{"formula": "Sc2V3O8", "sg": "No. 12", "xc": "r2SCAN meta-GGA", "B0 [GPa]": 189}
{"formula": "CoRh2O4", "sg": "Fd-3m", "xc": "r2SCAN+U", "B0 [GPa]": 201}
{"formula": "anti-CdI2-type Ti2O", "sg": "P-3m1", "xc": "r2SCAN meta-GGA", "B0 [GPa]": 198}
{"formula": "TlCu4S3", "sg": "No. 123", "xc": "r2SCAN meta-GGA", "B0 [GPa]": 56}
{"formula": "Li4V3OF11", "sg": "No. 1", "xc": "r2SCAN+U", "B0 [GPa]": 67}
{"formula": "FeGaGe", "sg": "No. 70", "xc": "r2SCAN meta-GGA", "B0 [GPa]": 84}
{"formula": "LaPtSi", "sg": "No. 109", "xc": "r2SCAN meta-GGA", "B0 [GPa]": 115}
{"formula": "Fe7Si2", "sg": "No. 164", "xc": "r2SCAN meta-GGA", "B0 [GPa]": 186}
{"formula": "NaLaTiO4", "sg": "No. 129", "xc": "r2SCAN meta-GGA", "B0 [GPa]": 123}
{"formula": "Nb2Fe3Co", "sg": "No. 194", "xc": "r2SCAN meta-GGA", "B0 [GPa]": 158}
{"formula": "NaCa2IO6", "sg": "No. 14", "xc": "r2SCAN+rVV10", "B0 [GPa]": 94}
{"formula": "Nd2Fe15Co2", "sg": "No. 166", "xc": "r2SCAN meta-GGA", "B0 [GPa]": 131}